DFT results

TiRuSi(1 0 0) surface in No. 62, 12.1 Å slab
functional: MS0
electronic DOS in a window of about ±0.2 eV centered on the Fermi energy: 0.661 states/eV per atom

PtNiSi in No. 129, Si-site Ge, site fraction 1/8
functional: BEEF-vdW
electronic DOS in a window of about ±0.4 eV centered on the Fermi energy: 0.210 states/eV per atom